Calculated properties

1. CdIn3AsSe4 in No. 160: HSEsol volume 30 Å³ per atom
2. half-Heusler HfPtGe in F-43m: DFT (r2SCAN) bulk modulus 164 GPa
3. PbSn2PoTe2 in No. 156: r²SCAN+rVV10 magnetic moment 0.0 μB per atom
4. Cd2SeS in P-4m2, temperature: 300, grain: 1000: Boltzmann equation in the hybrid HSE06 mean lattice thermal conductivity at 300 K by the Boltzmann equation in HSE06 11.83 W/(m K), lattice thermal conductivity in its worst direction at 300 K by the Boltzmann equation in HSE06 11.62 W/(m K), ratio of the best direction's lattice thermal conductivity to the worst's at 300 K by the Boltzmann equation in HSE06 1.03, mean width of the phonons, as a share of their frequency, at 300 K by the Boltzmann equation in HSE06 2.23 %, share of the lattice thermal conductivity that is tunnelling between modes at 300 K by the Boltzmann equation in HSE06 0.50 %, mean lattice thermal conductivity in grains of 1000 nm at 300 K by the Boltzmann equation in HSE06 8.15 W/(m K)
5. CaCeAs2 in No. 166: DFT (r2SCAN) formation energy -1.5 eV per atom
6. CaLaNiN2 in No. 62: DFT (r2SCAN) density 5.39 g/cm³, energy above competing phases 46 meV/atom, cohesive energy 5.07 eV/atom, states at Fermi level 0.19 per eV per atom
7. CsCu2VO4 in No. 122: r²SCAN+U bulk modulus 15 GPa
8. CaZr(BO3)2 in No. 148: DFT (r2SCAN) mean linear thermal expansion at 300 K in the full quasi-harmonic approximation by r2SCAN 6.0 10⁻⁶/K, share of the positive part of the expansion at 300 K that modes with a negative Grüneisen parameter cancel, by r2SCAN 7 %, lowest thermal expansion in any direction at 300 K by r2SCAN 1.8 10⁻⁶/K, highest thermal expansion in any direction at 300 K by r2SCAN 14.0 10⁻⁶/K, spread of the thermal expansion among the three axes at 300 K by r2SCAN 12.2 10⁻⁶/K, thermal expansion along the least expanding axis at 300 K by r2SCAN 1.8 10⁻⁶/K
9. Ni3P2 in No. 12: DFT (r2SCAN) formation energy -0.4 eV per atom
10. NbW2B3 in No. 63: r²SCAN+D4 density 12.90 g/cm³, energy above competing phases 1 meV/atom, states at Fermi level 0.34 per eV per atom
11. ThBeSi(10-12) surface in No. 194: DFT (r2SCAN) work function 3.6 eV
12. Mo3O7F2 in No. 40: DFT (r2SCAN) density 4.31 g/cm³, energy above competing phases -21 meV/atom, cohesive energy 5.50 eV/atom, states at Fermi level 0.19 per eV per atom
13. Mg2TaON2 in No. 194: DFT (r2SCAN) bulk modulus 215 GPa
14. Sr4TiTa3O12(411) surface in No. 229: DFT (r2SCAN) surface energy 1.3 J/m²
15. NaErO2 in R-3m: hybrid DFT (HSE06) (remark: 4f levels left out) calculated least direct gap 5.89 eV
16. NaLi3Cu2Sn2 in R3m: DFT (r2SCAN) calculated band gap 0.0 eV
17. Mn2PtO6 in P21212: r²SCAN+U magnetic moment 0.0 μB per atom
18. ZnPtTeO6 in P42nm, temperature: 300: Boltzmann equation in r²SCAN mean lattice thermal conductivity in r2SCAN at 300 K 17.5 W/(m K), lattice thermal conductivity in its worst direction at 300 K by the Boltzmann equation in r2SCAN 16.32 W/(m K), ratio of the best direction's lattice thermal conductivity to the worst's at 300 K by the Boltzmann equation in r2SCAN 1.21, mean width of the phonons, as a share of their frequency, at 300 K by the Boltzmann equation in r2SCAN 0.86 %, share of the lattice thermal conductivity that is tunnelling between modes at 300 K by the Boltzmann equation in r2SCAN 1.95 %
19. Mg3HgPo4 in No. 215: r²SCAN+rVV10 bulk modulus 34 GPa
20. YScTe2Se2 in No. 14: DFT (r2SCAN) shear modulus 23 GPa, Young's modulus 60 GPa
21. FeAl3N4 in No. 186: DFT (r2SCAN) bulk modulus 202 GPa
22. TiVO3 in No. 148: DFT (r2SCAN) largest atomic moment 1.86 μB, magnetisation 0.00 T, lead of parallel spins over the best other order -286 meV per magnetic atom
23. V3O4 in No. 139: DFT (r2SCAN) density 5.28 g/cm³, energy above competing phases 78 meV/atom, cohesive energy 6.10 eV/atom, states at Fermi level 0.57 per eV per atom
24. Pd3Pb2S2 in No. 59: DFT (r2SCAN) density 9.04 g/cm³, energy above competing phases -20 meV/atom, cohesive energy 3.90 eV/atom, states at Fermi level 0.20 per eV per atom; vs measured: Pd3Pb2S2 (laflammeite, monoclinic): density = 9.41 g/cm³ (natural mineral, calculated from X-ray cell)
25. HgAs2 in No. 33: hybrid DFT (HSE06) calculated least direct gap 0.96 eV
26. YBiTe in I4/mmm: r²SCAN+rVV10 magnetic moment 0.0 μB per atom
27. ZrN in No. 194: r²SCAN+rVV10 formation energy -2.0 eV per atom; vs measured: ZrN (Fm-3m): formation enthalpy = -87 kcal/mol (298 K)
28. Li2W4O8I3Br7 in No. 2: r²SCAN+rVV10 density 5.51 g/cm³, energy above competing phases 12 meV/atom, cohesive energy 4.61 eV/atom
29. FeTiTaO6 in No. 102: r²SCAN+U lowest optical vibration at Γ 40 cm⁻¹
30. Y4N3 in No. 217: DFT (PBEsol) formation energy -1.6 eV per atom
31. Ba4Bi2Te(312) surface in No. 122: r²SCAN+rVV10 surface energy 0.6 J/m²
32. ZnGa4P4S in Imm2: r²SCAN+rVV10 magnetic moment 0.0 μB per atom